Calculated properties

formula  space group  system  method  remark  solute-vacancy binding energy (positive if they attract) [eV]
TiSi2  Cmcm  Cr migration by the vacancy mechanism, on Ti's site, paired with a vacancy of Ti, axes a < c < b  r2SCAN meta-GGA  not checked against measurements  0.06
Ta2N  P-31m  Sb migration by the vacancy mechanism, on Ta's site, paired with a vacancy of Ta  r2SCAN meta-GGA  not checked against measurements; the host rearranges differently round the pair and the lone vacancy  1.52
NbAl3  I4/mmm  In diffusion by exchange with a vacancy, occupying the Al lattice site, associated with a missing Al atom  PBEsol on r2SCAN geometries  not checked against measurements  0.15
Mo3Al  Pm-3n  Sc diffusion by exchange with a vacancy, occupying the Mo lattice site, associated with a missing Mo atom  PBEsol on r2SCAN geometries  not checked against measurements  0.74